| Formula | Case | Method | Remark | Result |
|---|---|---|---|---|
| the third intermediate in the aqueous cleavage of the Si-O bond of SiF3-OSi(OH)F2 (a cluster model of SiO2) by HF with H3O⁺ | 3 further explicit waters, etchant at 1 mol/L, its parts already together, associative path; at this point: adduct | ωB97M-V/SMD//B3LYP-D4 | - | Si-O Wiberg bond order (bond to the leaving group) 0.30; intrinsic atomic orbital charge on the central Si 2.02 e; intrinsic atomic orbital charge on the leaving O -0.85 e |
| third intermediate in the aqueous cleavage of the Si-O bond of SiF3-OSi(OH)3 (a cluster model of SiO2) by water (helped by HF) | 3 further explicit waters, etchant at 1 mol/L, associative path; at this point: adduct | ωB97M-V/SMD//B3LYP-D4 | - | Si-O Wiberg bond order (bond to the leaving group) 0.42; intrinsic atomic orbital charge on the central Si 2.04 e; intrinsic atomic orbital charge on the leaving O -0.88 e |
| third intermediate in the aqueous cleavage of the Si-O bond of SiF3-OGe(OH)3 (a cluster model of SiGe's oxide) by water | 3 further explicit waters, in pure water, associative path; at this point: adduct | ωB97M-V/SMD//B3LYP-D4 | - | Si-O Wiberg bond order (bond to the leaving group) 0.44; intrinsic atomic orbital charge on the central Si 2.04 e; intrinsic atomic orbital charge on the leaving O -0.82 e |
| first transition state in the aqueous cleavage of the Si-O bond of Si(OH)3-OB(OH)3⁻ (a cluster model of borosilicate glass) by HF with H3O⁺ | 3 further explicit waters, etchant at 1 mol/L, its parts already together, associative path; at this point: Si-F forms | ωB97M-V/SMD//B3LYP-D4 | - | Si-O Wiberg bond order (bond to the leaving group) 0.73; intrinsic atomic orbital charge on the central Si 1.91 e; intrinsic atomic orbital charge on the leaving O -0.88 e; Si-F Wiberg bond order (forming bond) 0.27 |
| third transition state in the aqueous cleavage of the Si-O bond of Si(OH)3-OSi(OH)F2 (a cluster model of SiO2) by acid hydrolysis with H3O⁺ | 3 further explicit waters, etchant at 1 mol/L, associative path; at this point: Si-O breaks and H transfer | ωB97M-V/SMD//B3LYP-D4 | - | Si-O Wiberg bond order (bond to the leaving group) 0.24; intrinsic atomic orbital charge on the central Si 1.92 e; intrinsic atomic orbital charge on the leaving O -0.88 e |
| third intermediate in the aqueous cleavage of the Si-O bond of SiF3-OB(OH)3⁻ (a cluster model of borosilicate glass) by H3PO4 | 3 further explicit waters, etchant at 1 mol/L, associative path; at this point: adduct | ωB97M-V/SMD//B3LYP-D4 | - | Si-O Wiberg bond order (bond to the leaving group) 0.46; intrinsic atomic orbital charge on the central Si 1.96 e; intrinsic atomic orbital charge on the leaving O -0.73 e |
| the transition state in the aqueous cleavage of the Si-O bond of Si(CH3)3-OSiH3 (a cluster model of a low-k organosilicate) by H2SO4 | 3 further explicit waters, etchant at 1 mol/L, its parts already together, direct path with no adduct; at this point: Si-O forms, Si-O breaks and 2 H transfers | ωB97M-V/SMD//B3LYP-D4 | - | Si-O Wiberg bond order (bond to the leaving group) 0.35; intrinsic atomic orbital charge on the central Si 1.49 e; intrinsic atomic orbital charge on the leaving O -0.84 e; Si-O Wiberg bond order (forming bond) 0.28 |
| second transition state in the aqueous cleavage of the Si-O bond of Si(OSiH3)2(OH)-OSiH3 (a cluster model of SiO2) by HF with HCl | 3 further explicit waters, etchant at 1 mol/L, its parts already together, associative path; at this point: H transfer | ωB97M-V/SMD//B3LYP-D4 | - | Si-O Wiberg bond order (bond to the leaving group) 0.47; intrinsic atomic orbital charge on the central Si 1.93 e; intrinsic atomic orbital charge on the leaving O -0.90 e |
| first transition state in the aqueous cleavage of the Si-O bond of SiH3-OSiH3 (a cluster model of hydrogen silsesquioxane) by OH⁻ | 3 further explicit waters, etchant at 1 mol/L, associative path; at this point: Si-O forms and H transfer | ωB97M-V/SMD//B3LYP-D4 | - | Si-O Wiberg bond order (bond to the leaving group) 0.57; intrinsic atomic orbital charge on the central Si 1.00 e; intrinsic atomic orbital charge on the leaving O -1.05 e; Si-O Wiberg bond order (forming bond) 0.30 |
| Si(OH)₃-OCH₃ (solvent: water) | starting structure, before any attack on the bond at the dash | ωB97M-V/SMD//B3LYP-D4 | - | Si-O Wiberg bond order (bond to the leaving group) 0.73; intrinsic atomic orbital charge on the central Si 1.97 e; intrinsic atomic orbital charge on the leaving O -0.78 e; HOMO energy -10.908 eV; LUMO energy (may be a diffuse state) 0.678 eV |
| first transition state in the aqueous cleavage of the Si-O bond of SiF2-O in the ring SiF2O(SiH2O)2 (a cluster model of strained SiO2) by H3PO4 | 3 further explicit waters, etchant at 1 mol/L, associative path; at this point: Si-O forms | ωB97M-V/SMD//B3LYP-D4 | - | Si-O Wiberg bond order (bond to the leaving group) 0.70; intrinsic atomic orbital charge on the central Si 2.00 e; intrinsic atomic orbital charge on the leaving O -1.01 e; Si-O Wiberg bond order (forming bond) 0.21 |
| first intermediate in the aqueous cleavage of the Si-O bond of Si(OSiH3)2Cl-OSiH3 (a cluster model of SiO2) by water (helped by H3PO4) | 3 further explicit waters, etchant at 1 mol/L, associative path; at this point: adduct | ωB97M-V/SMD//B3LYP-D4 | a structure keeps a stray imaginary mode | Si-O Wiberg bond order (bond to the leaving group) 0.74; intrinsic atomic orbital charge on the central Si 1.80 e; intrinsic atomic orbital charge on the leaving O -1.00 e |